Calculated properties

Q: What does the mean of r2SCAN and BEEF-vdW give for chemisorbed O on 1 ML of Mo on Rh-covered Os(0001)?
A: The O adatom adsorption energy (1/4 ML) is -4.16 eV, the adsorption energy E_ads of the O added between 1/4 and 1/2 ML is -4.06 eV, the differential adsorption energy of oxygen on going from 1/2 to 1 monolayer is -3.64 eV, the adsorbate-induced work function change at 1/4 ML is -0.09 eV, the perpendicular stretch frequency ν⊥ of O adatoms at 1/4 ML is 514 cm^-1 and the surface–subsurface layer swap energy with adsorbed O is 0.64 eV atom⁻¹.

Q: What does HSE06 hybrid DFT give for S migration along the Si⁰–Si²⁺–O path at the Si(001)/SiO2 interface under -1.5% strain (model A, entry 52, Si–Si distance 2.40 Å, Si–O–Si angle 148°)?
A: The diffusion barrier is 3.28 eV.

Task: estimate the r2SCAN meta-GGA result for the As-doped a-Ti0.50Si0.50/Si contact (sample 6, dopant on Si site 1 in the film, coordination 2 Ti + 4 Si).
Answer: volume increase due to the dopant 2.18 Å3, energy remaining after the dopant is removed 0.00063 eV and magnitude of the residual volume change ΔV_res after dopant removal 0.35 Å3

Task: estimate the BEEF-vdW (Quantum ESPRESSO, free layers: 2, k points: 12, layers: 4) result for chemisorbed oxygen on Co(0001).
Answer: O adatom adsorption energy (1/4 ML) -2.51 eV

Task: estimate the r2SCAN (VASP, on a learned potential's structure, cutoff ev: 450, mesh ang: 32, semicore: True) result for the W Σ9(114) GB with P and C interstitials at sites 1 and 3, respectively.
Answer: grain boundary segregation energy per defect -2.20 eV and grain-boundary energy γGB -0.66 J m-2

Q: What does a tunnelling model on HSE06 + spin-orbit coupling give for Si-site Al at the junction of amorphous Ti0.62Si0.38 with Si (sample no. 2, layer 1, site no. 2, local environment: 3 Ti, 4 Si)?
A: The log10 of the specific contact resistivity in Ω·cm² is -8.76.

Q: What does r2SCAN meta-GGA give for the Ru (10-13) GB + C interstitial (site #3)?
A: The excess volume is 0.355 Å and the specific grain boundary resistance is 0.516 fΩ m².

Task: estimate the MP2 (PySCF, basis: jun-cc-pV(Q+d)Z) result for the insertion of Ga(OH) into H3Si-Cl.
Answer: E_bind of the complex 13.62 kJ/mol

Task: estimate the r2SCAN (CP2K, on a learned potential's structure, mesh ang: 40, transmission mesh ang: 220) result for the Rh Σ11(113) grain boundary with B at interstitial site 1.
Answer: specific grain boundary resistance 0.348 fΩ m²

Q: What does r2SCAN (VASP, unrelaxed, k points: 8) give for a substitutional gallium impurity at the a-Ti0.50(Si,Ge)0.50-on-Si0.5Ge0.5 contact (sample 14, atomic plane 4, Si site 1, first shell of 2 Ge and 2 Si)?
A: The bulk-to-site segregation energy is -0.22 eV and the change in electron Schottky barrier height is 0.594 eV.

Task: estimate the HSE06 + spin-orbit coupling result for substitutional P on Si site 2 of plane 1, with 4 Si nearest neighbors, in sample 2 of an amorphous Ti0.33Si0.67 contact to Si.
Answer: bulk-to-site segregation energy -0.83 eV and change in electron Schottky barrier height -0.235 eV

Task: estimate the r2SCAN meta-GGA result for the Ru (11-21) GB + O interstitial (site #2).
Answer: grain boundary segregation energy per defect -0.9 eV, grain-boundary energy γGB 0.33 J m-2 and excess volume 0.445 Å

Task: estimate the LDA (CP2K, unrelaxed, basis: double-ζ polarised, grid ry: 600, mesh ang: 28, reach ang: 12, transmission mesh ang: 130) result for a Σ19(116) GB in Mo.
Answer: specific grain boundary resistance 0.847 fΩ m²

Task: estimate the HSE06 (CP2K, on relaxed structures) result for one Mg atom moving from O to O past Sn (in place of Si⁴⁺) at the interface between (110) silicon and SiO2 (model A, Si-O-Si angles of 139° and 135° around site 20).
Answer: defect formation energy relative to the atom in c-Si -6.39 eV

Task: estimate the LDA (CP2K, on a learned potential's structure) result for a Σ27(115) copper grain boundary with the atom at its large-volume site removed.
Answer: specific grain boundary resistance 0.409 fΩ m²

Task: estimate the HSE06 hybrid DFT result for Ga migration along Si⁴⁺-O-Si⁴⁺ in amorphous SiO2 (model A, across site 1, Si-O-Si angle 119°).
Answer: E_final − E_initial for the jump -0.270 eV

Q: What does CCSD(T) at the basis limit give for C2H4 release from F3Si-CH2CH2F?
A: The activation barrier is 1.260 eV and the net energy change on reaction is -0.905 eV.

Task: estimate the r2SCAN (VASP, unrelaxed, k points: 4) result for a substitutional selenium impurity at the a-Ti0.50(Si,Ge)0.50-on-Si0.5Ge0.5 contact (sample 13, atomic plane 4, Si site 2, first shell of 2 Ge and 2 Si).
Answer: bulk-to-site segregation energy -1.03 eV and change in electron Schottky barrier height -0.630 eV

Task: estimate the the mean of r2SCAN and BEEF-vdW result for oxygen on W(110) at +6% strain.
Answer: O adatom adsorption energy (1/4 ML) -4.24 eV, perpendicular stretch frequency ν⊥ of O adatoms at 1/4 ML 459 cm^-1 and surface–subsurface layer swap energy with adsorbed O 0.00 eV atom⁻¹

Task: estimate the HSE06 (VASP, on relaxed structures, arrangements: 3, test path: True) result for Ge hopping along Si³⁺-O-Si⁴⁺ at a Si(001)/SiO2 interface, model A (across 1: Si-O-Si 118°).
Answer: diffusion barrier 0.46 eV

Task: estimate the r2SCAN (CP2K, relaxed, arrangements: 2, basis: DZVP, force limit: 0.025, mesh: 1, spin orbit: False) result for Si migration along the O–Sn–O path (Sn replacing Si⁴⁺) at the Si(110)/SiO2 interface (model D, around site 18, Si–O–Si angles of 130° and 127°).
Answer: E_final − E_initial for the jump 0.360 eV

Q: What does HSE06 + spin-orbit coupling give for P for Si in plane 3 (site 1, with 1 Ge and 3 Si as neighbours) at a contact of amorphous Ti0.62(Si,Ge)0.38 on Si0.5Ge0.5, sample 2?
A: The bulk-to-site segregation energy is -0.89 eV and the change in electron Schottky barrier height is -0.520 eV.

Q: What does HSE06 hybrid DFT give for O hopping along O-Si⁴⁺-O in amorphous SiO2, model B (around 50: Si-O-Si 129° and 134°)?
A: The diffusion barrier is 1.41 eV.

Task: estimate the r2SCAN (VASP, relaxed) result for In for Si in plane 3 (site 4, with 4 Si as neighbours) at a contact of amorphous Ti0.33Si0.67 on Si, sample 2.
Answer: bulk-to-site segregation energy -0.85 eV, change in electron Schottky barrier height 0.420 eV and volume increase due to the dopant 2.22 Å3

Q: What does kinetic Monte Carlo on BEEF-vdW (Quantum ESPRESSO) give for the O/Ru(0001) system after a total O2 exposure of 100 L at T = 300 K?
A: The atomic oxygen coverage Θ is 0.76 ML.

Q: What does r2SCAN (our DFT code, unrelaxed, k points: 2, spin orbit: False) give for the Sb-doped a-Ti0.50Si0.50/Si contact (sample 10, dopant on Si site 1 in the film, coordination 1 Ti + 3 Si)?
A: The bulk-to-site segregation energy is -0.7 eV and the change in electron Schottky barrier height is -0.209 eV.

Task: estimate the BEEF-vdW (VASP) result for the O/Os(0001) system after a total O2 exposure of 100 L at T = 300 K.
Answer: E_ads of the last O atoms -1.65 eV and average adsorption energy per O atom -2.03 eV

Q: What does r2SCAN meta-GGA give for the S-for-Ge substitution at plane 5, site 3 (1 Ge + 3 Si coordination) in a-Ti0.50(Si,Ge)0.50-on-Si0.5Ge0.5 contact sample 4?
A: The volume increase due to the dopant is 9.17 Å3, the energy remaining after the dopant is removed is -0.00065 eV and the magnitude of the residual volume change ΔV_res after dopant removal is 0.94 Å3.

Q: What does the mean of r2SCAN and BEEF-vdW give for oxygen on a monolayer of Rh on Ru(0001), after 3 L of O2 at 400 K?
A: The E_ads of the last O atoms is -1.83 eV and the average adsorption energy per O atom is -1.85 eV.

Q: What does r2SCAN (our DFT code, on a learned potential's structure, grain ang: 18, mesh ang: 24, relaxed ang: 12) give for the W Σ5(310) grain boundary with C at interstitial site 1?
A: The grain boundary segregation energy per defect is -2.77 eV and the grain-boundary energy γGB is -0.41 J m-2.

Task: estimate the the mean of r2SCAN and BEEF-vdW result for O_ads on Ir/Pt(111) capped with one monolayer of Os (strain = +8.95%) (remark: a layer is far from its own lattice).
Answer: O adatom adsorption energy (1/4 ML) -3.72 eV, perpendicular stretch frequency ν⊥ of O adatoms at 1/4 ML 339 cm^-1 and surface–subsurface layer swap energy with adsorbed O -0.095 eV atom⁻¹

Q: What does HSE06 (our DFT code, free layers: 3, k points: 16, layers: 6, vacuum ang: 18) give for O* on strained Ag(111) (ε = +6.5%)?
A: The O adatom adsorption energy (1/4 ML) is -0.15 eV and the adsorbate-induced work function change at 1/4 ML is 1.22 eV.